Simulation summary

Co2WMoO8 (P2), -3.6% uniaxial strain along [100] | DFT (PBE) | longest distance from Mo to its first shell of neighbours 2.158 Å | mean transverse strain 1.131 %
WMo (Cmmm), +0.8% biaxial strain in the (100) plane | DFT (PBEsol) | longest distance from Mo to its first shell of neighbours 2.733 Å | strain normal to the (100) plane -0.600 %
TaNbW2Mo2 (Amm2), +0.8% biaxial strain in the (100) plane | DFT (PBEsol) | longest distance from Mo to its first shell of neighbours 3.234 Å | strain normal to the (100) plane -0.591 %
NbW2MoSe8 (Pmm2) | PBE+D3(BJ) | longest distance from Mo to its first shell of neighbours 2.541 Å
Mo3ReS8 (Pmm2), -3% biaxial strain in the (010) plane | PBE+D3(BJ) | longest distance from Mo to its first shell of neighbours 2.417 Å | strain normal to the (010) plane 1.339 %
NbMo3N4 (C2/m), +0.5% biaxial strain in the (010) plane | DFT (PBE) | longest distance from Mo to its first shell of neighbours 2.238 Å | strain normal to the (010) plane -0.370 %
ZrTiMo2Si4 (Pmm2), -2% uniaxial strain along [001] | r2SCAN meta-GGA | longest distance from Mo to its first shell of neighbours 2.600 Å | mean transverse strain 0.568 %
Ti2MoFe (P2/m), -1% uniaxial strain along [001] | DFT (PBE) | longest distance from Mo to its first shell of neighbours 3.098 Å | mean transverse strain 0.316 %
Nb3Mo3PtAl (Pmm2), -2% uniaxial strain along [100] | DFT (PBEsol) | longest distance from Mo to its first shell of neighbours 3.112 Å | mean transverse strain 0.510 %
Zr2Mo2InTe8 (Imm2), +0.5% biaxial strain in the (001) plane | DFT (PBE) | longest distance from Mo to its first shell of neighbours 3.289 Å | strain normal to the (001) plane -0.443 %
WMoN2 (Imm2), -1% uniaxial strain along [100] | r2SCAN meta-GGA | longest distance from Mo to its first shell of neighbours 2.202 Å | mean transverse strain 0.186 %
MoAg (Cmmm), -1.6% biaxial strain in the (001) plane | DFT (PBEsol) | longest distance from Mo to its first shell of neighbours 3.348 Å | strain normal to the (001) plane 1.431 %
NbWMo2S8 (Cm), at 1.5 GPa | PBE+D3(BJ) | longest distance from Mo to its first shell of neighbours 2.410 Å | change in volume -2.523 %
Mo3CrN4 (C2/m), +0.5% uniaxial strain along [0001] | DFT (PBEsol) | longest distance from Mo to its first shell of neighbours 2.160 Å | mean transverse strain -0.147 %
WMoO6 (Cmm2), -3% uniaxial strain along [001] | r2SCAN meta-GGA | longest distance from Mo to its first shell of neighbours 1.766 Å | mean transverse strain 1.347 %
WMo3S6Se2 (Cm), at 3 GPa | r2SCAN+D3(BJ) | longest distance from Mo to its first shell of neighbours 2.511 Å | change in volume -5.028 %
WMoSe4 (P2_1/m), +2.4% uniaxial strain along [100] | PBE+D3(BJ) | longest distance from Mo to its first shell of neighbours 2.836 Å | mean transverse strain -0.743 %
Ta2NbMoSe8 (Imm2), +3.6% biaxial strain in the (010) plane | PBE+D3(BJ) | longest distance from Mo to its first shell of neighbours 2.576 Å | strain normal to the (010) plane -1.291 %
VMoGeSi3 (Amm2), at 1.5 GPa | r2SCAN meta-GGA | longest distance from Mo to its first shell of neighbours 2.697 Å | change in volume -0.775 %
NbMo5N6 (C2/m), +1.5% uniaxial strain along [001] | r2SCAN meta-GGA | longest distance from Mo to its first shell of neighbours 2.262 Å | mean transverse strain -0.339 %
Mo2VReS8 (Pmm2) | r2SCAN+D3(BJ) | longest distance from Mo to its first shell of neighbours 2.415 Å
Ta2Nb2Mo2C3 (C2/m), +1.5% biaxial strain in the (001) plane | DFT (PBEsol) | longest distance from Mo to its first shell of neighbours 2.147 Å | strain normal to the (001) plane -0.777 %
WMoS2Se2 (Pm), +1% biaxial strain in the (001) plane | r2SCAN+D3(BJ) | longest distance from Mo to its first shell of neighbours 2.538 Å | strain normal to the (001) plane -0.393 %
WMo3S8 (Pmm2) | r2SCAN+rVV10 | longest distance from Mo to its first shell of neighbours 2.412 Å
Mo2S3Se (Pmm2), +3.6% biaxial strain in the (010) plane | PBE+D3(BJ) | longest distance from Mo to its first shell of neighbours 2.549 Å | strain normal to the (010) plane -1.260 %
WMo3Se3S3Te2 (Pm), +1.5% biaxial strain in the (001) plane | PBE+D3(BJ) | longest distance from Mo to its first shell of neighbours 2.717 Å | strain normal to the (001) plane -0.605 %
WMoSeTe3 (Pm), +1% biaxial strain in the (001) plane | PBE+D3(BJ) | longest distance from Mo to its first shell of neighbours 2.987 Å | strain normal to the (001) plane -1.215 %
Mo5B6 (Cmmm) | DFT (PBEsol) | longest distance from Mo to its first shell of neighbours 2.504 Å
NbWMoS6 (Cm), +1.5% biaxial strain in the (010) plane | r2SCAN+D3(BJ) | longest distance from Mo to its first shell of neighbours 2.416 Å | strain normal to the (010) plane -0.395 %
W3MoS8 (Imm2) | PBE+D3(BJ) | longest distance from Mo to its first shell of neighbours 2.407 Å
TaW2Mo (P2/m), +1% uniaxial strain along [010] | DFT (PBEsol) | longest distance from Mo to its first shell of neighbours 2.756 Å | mean transverse strain -0.304 %
HfW3Mo2N6 (C2/m), -2.4% biaxial strain in the (001) plane | DFT (PBE) | longest distance from Mo to its first shell of neighbours 2.253 Å | strain normal to the (001) plane 1.313 %